With HSE12s, we obtain for the (100) surface plane of ordered Cd0.6Zn0.4Se0.4Te0.6 (Imm2) (8.7 Å film) (remark: doubtful: it includes the strain energy of another functional's geometry) a surface energy of 0.24 J/m².
Calculations on niobium-site indium (In_Nb) in fergusonite YNbO4 (C2/c) (1 in 4) with optPBE-vdW yield a substitution energy of 8.68 eV.